Calculated properties

At the HSE06 + Boltzmann transport with a constant mean free path level, MoTe2 [P21/m] (r2SCAN structure, axes b < a < c) (remark: not checked against measurements; without dispersion, so weakly bound layers or chains may lie too far apart; its Fermi surface is small, so slight doping could change this greatly) shows a transverse orbital magnetoresistance Δρ/ρ (averaged over three axes, with field times mean free path at 100 T nm) of 5.8 %, a transverse orbital magnetoresistance Δρ/ρ (averaged over three axes, with field times mean free path at 1000 T nm) of 160 %, a longitudinal orbital magnetoresistance Δρ/ρ (averaged over three axes, with field times mean free path at 100 T nm) of 0.88 % and a longitudinal orbital magnetoresistance Δρ/ρ (averaged over three axes, with field times mean free path at 1000 T nm) of 8.6 %.
According to r2SCAN+SOC + Boltzmann transport with a constant mean free path, La3Ga4Cl [#140] (at the r2SCAN equilibrium geometry) (remark: not checked against measurements) has a transverse orbital magnetoresistance Δρ/ρ (averaged over three axes, with field times mean free path at 100 T nm) of 3.0 %, a transverse orbital magnetoresistance Δρ/ρ (averaged over three axes, with field times mean free path at 1000 T nm) of 88 %, a longitudinal orbital magnetoresistance Δρ/ρ (averaged over three axes, with field times mean free path at 100 T nm) of 0.63 % and a longitudinal orbital magnetoresistance Δρ/ρ (averaged over three axes, with field times mean free path at 1000 T nm) of 10 %.
According to r2SCAN+SOC + Boltzmann transport with a constant mean free path, Sr2Cu2O5 [Pbam] (r2SCAN structure, axes c < a < b) (remark: not checked against measurements; it has a gap, or nearly one, in some functional, so may be no metal) has a transverse orbital magnetoresistance Δρ/ρ (averaged over three axes, with field times mean free path at 100 T nm) of 2.0 %, a transverse orbital magnetoresistance Δρ/ρ (averaged over three axes, with field times mean free path at 1000 T nm) of 60 %, a longitudinal orbital magnetoresistance Δρ/ρ (averaged over three axes, with field times mean free path at 100 T nm) of 0.44 % and a longitudinal orbital magnetoresistance Δρ/ρ (averaged over three axes, with field times mean free path at 1000 T nm) of 8.3 %.
At the HSE06 + Boltzmann transport with a constant mean free path level, BaPtSi3 [I4mm] (r2SCAN structure) (remark: not checked against measurements) shows a transverse orbital magnetoresistance Δρ/ρ (averaged over three axes, with field times mean free path at 100 T nm) of 1.3 %, a transverse orbital magnetoresistance Δρ/ρ (averaged over three axes, with field times mean free path at 1000 T nm) of 34 %, a longitudinal orbital magnetoresistance Δρ/ρ (averaged over three axes, with field times mean free path at 100 T nm) of 0.58 % and a longitudinal orbital magnetoresistance Δρ/ρ (averaged over three axes, with field times mean free path at 1000 T nm) of 15 %.
At the PBEsol + Boltzmann transport with a constant mean free path level, cubic Laves phase SrPd2 [#227] (at the r2SCAN equilibrium geometry) (remark: not checked against measurements) shows a transverse orbital magnetoresistance Δρ/ρ (averaged over three axes, with field times mean free path at 100 T nm) of 2.4 %, a transverse orbital magnetoresistance Δρ/ρ (averaged over three axes, with field times mean free path at 1000 T nm) of 84 %, a longitudinal orbital magnetoresistance Δρ/ρ (averaged over three axes, with field times mean free path at 100 T nm) of 1.2 % and a longitudinal orbital magnetoresistance Δρ/ρ (averaged over three axes, with field times mean free path at 1000 T nm) of 21 %.
At the PBEsol + Boltzmann transport with a constant mean free path level, SrAg2Ge2 [#139] (at the r2SCAN equilibrium geometry) (remark: not checked against measurements) shows a transverse orbital magnetoresistance Δρ/ρ (averaged over three axes, with field times mean free path at 100 T nm) of 0.80 %, a transverse orbital magnetoresistance Δρ/ρ (averaged over three axes, with field times mean free path at 1000 T nm) of 24 %, a longitudinal orbital magnetoresistance Δρ/ρ (averaged over three axes, with field times mean free path at 100 T nm) of 0.29 % and a longitudinal orbital magnetoresistance Δρ/ρ (averaged over three axes, with field times mean free path at 1000 T nm) of 10 %.
At the HSE06 + Boltzmann transport with a constant mean free path level, C15 TaV2 [#227] (at the r2SCAN equilibrium geometry) (remark: not checked against measurements) shows a transverse orbital magnetoresistance Δρ/ρ (averaged over three axes, with field times mean free path at 100 T nm) of 3.4 %, a transverse orbital magnetoresistance Δρ/ρ (averaged over three axes, with field times mean free path at 1000 T nm) of 69 %, a longitudinal orbital magnetoresistance Δρ/ρ (averaged over three axes, with field times mean free path at 100 T nm) of 1.4 % and a longitudinal orbital magnetoresistance Δρ/ρ (averaged over three axes, with field times mean free path at 1000 T nm) of 18 %.
At the r2SCAN+SOC + Boltzmann transport with a constant mean free path level, YPdGa [#62] (r²SCAN geometry, b < a < c setting) (remark: not checked against measurements) shows a transverse orbital magnetoresistance Δρ/ρ (averaged over three axes, with field times mean free path at 100 T nm) of 3.3 %, a transverse orbital magnetoresistance Δρ/ρ (averaged over three axes, with field times mean free path at 1000 T nm) of 65 %, a longitudinal orbital magnetoresistance Δρ/ρ (averaged over three axes, with field times mean free path at 100 T nm) of 1.2 % and a longitudinal orbital magnetoresistance Δρ/ρ (averaged over three axes, with field times mean free path at 1000 T nm) of 18 %.
At the PBEsol + Boltzmann transport with a constant mean free path level, CsCl-type LuZn (at the r2SCAN equilibrium geometry) (remark: not checked against measurements) shows a transverse orbital magnetoresistance Δρ/ρ (averaged over three axes, with field times mean free path at 100 T nm) of 1.6 %, a transverse orbital magnetoresistance Δρ/ρ (averaged over three axes, with field times mean free path at 1000 T nm) of 26 %, a longitudinal orbital magnetoresistance Δρ/ρ (averaged over three axes, with field times mean free path at 100 T nm) of 0.56 % and a longitudinal orbital magnetoresistance Δρ/ρ (averaged over three axes, with field times mean free path at 1000 T nm) of 9.1 %.
At the r2SCAN + Boltzmann transport with a constant mean free path level, Ta4N5 [#87] (at the r2SCAN equilibrium geometry) (remark: not checked against measurements) shows a transverse orbital magnetoresistance Δρ/ρ (averaged over three axes, with field times mean free path at 100 T nm) of 0.75 %, a transverse orbital magnetoresistance Δρ/ρ (averaged over three axes, with field times mean free path at 1000 T nm) of 28 %, a longitudinal orbital magnetoresistance Δρ/ρ (averaged over three axes, with field times mean free path at 100 T nm) of 0.15 % and a longitudinal orbital magnetoresistance Δρ/ρ (averaged over three axes, with field times mean free path at 1000 T nm) of 4.4 %.
At the PBEsol + Boltzmann transport with a constant mean free path level, TaMo2B2 [#127] (at the r2SCAN equilibrium geometry) (remark: not checked against measurements) shows a transverse orbital magnetoresistance Δρ/ρ (averaged over three axes, with field times mean free path at 100 T nm) of 1.8 %, a transverse orbital magnetoresistance Δρ/ρ (averaged over three axes, with field times mean free path at 1000 T nm) of 33 %, a longitudinal orbital magnetoresistance Δρ/ρ (averaged over three axes, with field times mean free path at 100 T nm) of 0.88 % and a longitudinal orbital magnetoresistance Δρ/ρ (averaged over three axes, with field times mean free path at 1000 T nm) of 15 %.
At the HSE06 + Boltzmann transport with a constant mean free path level, L10 PdHg (at the r2SCAN equilibrium geometry) (remark: not checked against measurements) shows a transverse orbital magnetoresistance Δρ/ρ (averaged over three axes, with field times mean free path at 100 T nm) of 0.53 %, a transverse orbital magnetoresistance Δρ/ρ (averaged over three axes, with field times mean free path at 1000 T nm) of 19 %, a longitudinal orbital magnetoresistance Δρ/ρ (averaged over three axes, with field times mean free path at 100 T nm) of 0.11 % and a longitudinal orbital magnetoresistance Δρ/ρ (averaged over three axes, with field times mean free path at 1000 T nm) of 2.7 %.
According to LAK + Boltzmann transport with a constant mean free path, SrHg2Sn2 [C2/m] (r2SCAN structure, axes b < c < a) (remark: not checked against measurements) has a transverse orbital magnetoresistance Δρ/ρ (averaged over three axes, with field times mean free path at 100 T nm) of 3.7 %, a transverse orbital magnetoresistance Δρ/ρ (averaged over three axes, with field times mean free path at 1000 T nm) of 99 %, a longitudinal orbital magnetoresistance Δρ/ρ (averaged over three axes, with field times mean free path at 100 T nm) of 1.8 % and a longitudinal orbital magnetoresistance Δρ/ρ (averaged over three axes, with field times mean free path at 1000 T nm) of 29 %.
At the PBEsol + Boltzmann transport with a constant mean free path level, MoPt2Si3 [#26] (structure optimized with r2SCAN, axes chosen so that b > c > a) (remark: not checked against measurements) shows a transverse orbital magnetoresistance Δρ/ρ (averaged over three axes, with field times mean free path at 100 T nm) of 0.64 %, a transverse orbital magnetoresistance Δρ/ρ (averaged over three axes, with field times mean free path at 1000 T nm) of 31 %, a longitudinal orbital magnetoresistance Δρ/ρ (averaged over three axes, with field times mean free path at 100 T nm) of 0.21 % and a longitudinal orbital magnetoresistance Δρ/ρ (averaged over three axes, with field times mean free path at 1000 T nm) of 7.2 %.
According to PBEsol + Boltzmann transport with a constant mean free path, HfGa [#57] (DFT structure at the r2SCAN level, a axis longest and c shortest) (remark: not checked against measurements) has a transverse orbital magnetoresistance Δρ/ρ (averaged over three axes, with field times mean free path at 100 T nm) of 2.8 %, a transverse orbital magnetoresistance Δρ/ρ (averaged over three axes, with field times mean free path at 1000 T nm) of 62 %, a longitudinal orbital magnetoresistance Δρ/ρ (averaged over three axes, with field times mean free path at 100 T nm) of 1.2 % and a longitudinal orbital magnetoresistance Δρ/ρ (averaged over three axes, with field times mean free path at 1000 T nm) of 16 %.
At the HSE06 + Boltzmann transport with a constant mean free path level, L12 ZrRh3 (at the r2SCAN equilibrium geometry) (remark: not checked against measurements) shows a transverse orbital magnetoresistance Δρ/ρ (averaged over three axes, with field times mean free path at 100 T nm) of 0.30 %, a transverse orbital magnetoresistance Δρ/ρ (averaged over three axes, with field times mean free path at 1000 T nm) of 17 %, a longitudinal orbital magnetoresistance Δρ/ρ (averaged over three axes, with field times mean free path at 100 T nm) of 0.16 % and a longitudinal orbital magnetoresistance Δρ/ρ (averaged over three axes, with field times mean free path at 1000 T nm) of 4.5 %.
At the HSE06 + Boltzmann transport with a constant mean free path level, IrGa2 [#63] (structure optimized with r2SCAN, axes chosen so that b > c > a) (remark: not checked against measurements) shows a transverse orbital magnetoresistance Δρ/ρ (averaged over three axes, with field times mean free path at 100 T nm) of 0.62 %, a transverse orbital magnetoresistance Δρ/ρ (averaged over three axes, with field times mean free path at 1000 T nm) of 24 %, a longitudinal orbital magnetoresistance Δρ/ρ (averaged over three axes, with field times mean free path at 100 T nm) of 0.26 % and a longitudinal orbital magnetoresistance Δρ/ρ (averaged over three axes, with field times mean free path at 1000 T nm) of 8.1 %.
At the LAK + Boltzmann transport with a constant mean free path level, antiperovskite La3AlN (at the r2SCAN equilibrium geometry) (remark: not checked against measurements; without dispersion, so weakly bound layers or chains may lie too far apart) shows a transverse orbital magnetoresistance Δρ/ρ (averaged over three axes, with field times mean free path at 100 T nm) of 1.0 %, a transverse orbital magnetoresistance Δρ/ρ (averaged over three axes, with field times mean free path at 1000 T nm) of 18 %, a longitudinal orbital magnetoresistance Δρ/ρ (averaged over three axes, with field times mean free path at 100 T nm) of 0.30 % and a longitudinal orbital magnetoresistance Δρ/ρ (averaged over three axes, with field times mean free path at 1000 T nm) of 3.1 %.
According to LAK + Boltzmann transport with a constant mean free path, Cu3Sn [#194] (at the r2SCAN equilibrium geometry) (remark: not checked against measurements) has a transverse orbital magnetoresistance Δρ/ρ (averaged over three axes, with field times mean free path at 100 T nm) of 3.0 %, a transverse orbital magnetoresistance Δρ/ρ (averaged over three axes, with field times mean free path at 1000 T nm) of 54 %, a longitudinal orbital magnetoresistance Δρ/ρ (averaged over three axes, with field times mean free path at 100 T nm) of 1.5 % and a longitudinal orbital magnetoresistance Δρ/ρ (averaged over three axes, with field times mean free path at 1000 T nm) of 26 %.
At the r2SCAN+SOC + Boltzmann transport with a constant mean free path level, GaTa4Se8 [#216] (at the r2SCAN equilibrium geometry) (remark: not checked against measurements) shows a transverse orbital magnetoresistance Δρ/ρ (averaged over three axes, with field times mean free path at 100 T nm) of 0.91 %, a transverse orbital magnetoresistance Δρ/ρ (averaged over three axes, with field times mean free path at 1000 T nm) of 32 %, a longitudinal orbital magnetoresistance Δρ/ρ (averaged over three axes, with field times mean free path at 100 T nm) of 0.32 % and a longitudinal orbital magnetoresistance Δρ/ρ (averaged over three axes, with field times mean free path at 1000 T nm) of 5.6 %.
At the r2SCAN+SOC + Boltzmann transport with a constant mean free path level, Nb2AlC MAX phase (at the r2SCAN equilibrium geometry) (remark: not checked against measurements) shows a transverse orbital magnetoresistance Δρ/ρ (averaged over three axes, with field times mean free path at 100 T nm) of 1.1 %, a transverse orbital magnetoresistance Δρ/ρ (averaged over three axes, with field times mean free path at 1000 T nm) of 45 %, a longitudinal orbital magnetoresistance Δρ/ρ (averaged over three axes, with field times mean free path at 100 T nm) of 0.41 % and a longitudinal orbital magnetoresistance Δρ/ρ (averaged over three axes, with field times mean free path at 1000 T nm) of 11 %.
According to PBEsol + Boltzmann transport with a constant mean free path, Na3AgIn2 [#227] (at the r2SCAN equilibrium geometry) (remark: not checked against measurements) has a transverse orbital magnetoresistance Δρ/ρ (averaged over three axes, with field times mean free path at 100 T nm) of 4.7 %, a transverse orbital magnetoresistance Δρ/ρ (averaged over three axes, with field times mean free path at 1000 T nm) of 58 %, a longitudinal orbital magnetoresistance Δρ/ρ (averaged over three axes, with field times mean free path at 100 T nm) of 2.5 % and a longitudinal orbital magnetoresistance Δρ/ρ (averaged over three axes, with field times mean free path at 1000 T nm) of 29 %.
According to r2SCAN + Boltzmann transport with a constant mean free path, fcc Ca [Fm-3m] (r2SCAN structure) (remark: not checked against measurements) has a transverse orbital magnetoresistance Δρ/ρ (averaged over three axes, with field times mean free path at 100 T nm) of 1.7 %, a transverse orbital magnetoresistance Δρ/ρ (averaged over three axes, with field times mean free path at 1000 T nm) of 42 %, a longitudinal orbital magnetoresistance Δρ/ρ (averaged over three axes, with field times mean free path at 100 T nm) of 1.5 % and a longitudinal orbital magnetoresistance Δρ/ρ (averaged over three axes, with field times mean free path at 1000 T nm) of 33 %.
At the r2SCAN + Boltzmann transport with a constant mean free path level, Lu2Ni12P7 [#174] (at the r2SCAN equilibrium geometry) (remark: not checked against measurements) shows a transverse orbital magnetoresistance Δρ/ρ (averaged over three axes, with field times mean free path at 100 T nm) of 2.5 %, a transverse orbital magnetoresistance Δρ/ρ (averaged over three axes, with field times mean free path at 1000 T nm) of 80 %, a longitudinal orbital magnetoresistance Δρ/ρ (averaged over three axes, with field times mean free path at 100 T nm) of 1.2 % and a longitudinal orbital magnetoresistance Δρ/ρ (averaged over three axes, with field times mean free path at 1000 T nm) of 24 %.